the reaction Mo((CH3)3CN)2(N(CH3)2)2* → Mo((CH3)3CN)2(CH3NCH2)(N(CH3)2)* + H* on Mo(110) precovered with 1.7 N(CH3)2 per nm² (slab area 1.75 × 10⁻¹⁴ cm² per cell) was studied in RPBE//rev-vdW-DF2, where its apparent activation barrier, referenced to the gas-phase reactant equals 1.35 eV and its transition-state energy relative to that on the clean surface, both referenced to the gas phase equals 1.30 eV.

the reaction Rh(acac)3* → Rh(acac)2* + acac* on Rh(111) precovered with 5.1 H per nm² (1.57 nm² cell, acac: acetylacetonate) was studied in RPBE//rev-vdW-DF2 (remark: any barrier to entering the layer is left out; DFT didn't follow the whole path), where its apparent activation barrier, referenced to the gas-phase reactant equals 2.71 eV.

the elementary step HCOOH* → COOH* + H* on EtCp-covered Ru(0001) (1.3 EtCp nm⁻²) (slab area 1.59 × 10⁻¹⁴ cm² per cell) was studied in optB88-vdW//rev-vdW-DF2 (remark: the same calculation in rev-vdW-DF2 missed its lab check on clean surfaces' barriers; any barrier to entering the layer is left out), where its apparent activation barrier, referenced to the gas-phase reactant equals -0.53 eV.